Calculated properties

## Sc$_4$Rh$_2$AuCu in R$\bar{3}$m, (10$\bar{1}$0) face, 6.6 Å thick layer
r2SCAN results
average nearest-neighbour interatomic distance: 2.677 angstrom
film thickness t from the outermost nuclear positions: 5.263 angstrom
shortest nearest-neighbor distance: 2.520 angstrom

## C14 Laves phase KNa$_2$, neutral Na interstitial (Na$_\text{i}$), 36-atom supercell
HSE06 results
density of states within about 0.4 eV of the Fermi energy: 0.509 states/eV per atom